Simulation summary

Calculations on Na2Al2Si3O10·3H2O (Cc) with G₀W₀@r2SCAN yield a minimum vertical band gap from one-shot GW with spin-orbit coupling of 8.38 eV and a computed ΔE_g (direct minus fundamental, SOC-corrected G0W0) of 0.00 eV.

Calculations on Lu2ZrO5 (Cmcm) with G₀W₀@r2SCAN (with r2SCAN's spin-orbit coupling added) yield a minimum vertical band gap from one-shot GW with spin-orbit coupling of 6.30 eV and a computed ΔE_g (direct minus fundamental, SOC-corrected G0W0) of 0.20 eV.